DFT results

crystal	symmetry	case	method	remark	result
MgZn3Si2O8	C2	neutral Si vacancy, 28-atom cell	r2SCANh	-	computed HOMO-LUMO gap 2.268 eV; cell spin magnetic moment 4 μB; highest spin moment of any atom 0.751 μB
alpha-Ge₃N₄	-	Ta(Ge) center (site 2 of 2), 1 in every 12 substituted	DFT-HSE06	doubtful: it includes the strain energy of another functional's geometry	substitution energy 0.38 eV
Au₃In₄Sn₂	No. 119	(100) surface, 4.6 Å thick film	DFT-HSE06	-	average DOS within approximately ±0.2 eV of the Fermi level 0.448 states/eV per atom
CoIr₆Ru₅	No. 71	(001) surface, 17.0 Å thick film	optPBE-vdW	doubtful	magnetic moment 0.05 μB per atom
Sb₃Sc₂Y₃	No. 193	-	r2SCAN+SOC	-	average DOS within approximately ±0.4 eV of the Fermi level 0.768 states/eV per atom
BaCo₂N₂	No. 140	O(N) center, 1 in every 12 substituted	DFT-r2SCAN	-	average DOS within approximately ±0.4 eV of the Fermi level 0.335 states/eV per atom
InMg₂Rh₃	No. 123	(110) surface, 6.6 Å thick film	SCAN+rVV10	-	workfunction 4.49 eV
CoNi₄	No. 166	-	DFT-PBEsol	-	V/N 10.4 Å³ per atom
AgInSn3	C2/m	(001) surface, 17.4 Å film	DFT-r2SCAN	-	average DOS within approximately ±0.2 eV of the Fermi level 0.437 states/eV per atom
AgF₂Ni	No. 166	-	HISS	-	magnetic moment 0.49 μB per atom
GeO₆PbTe	No. 149	(11-20) surface, 10.2 Å thick film	DFT-r2SCAN	-	ionization energy 7.46 eV
Cl₆LiRb₂Ti	No. 164	-	PBEsol+DMFT	-	largest local d moment surviving at long times in the paramagnet 0.993 μB; largest equal-time local magnetic moment of any d shell 1.391 μB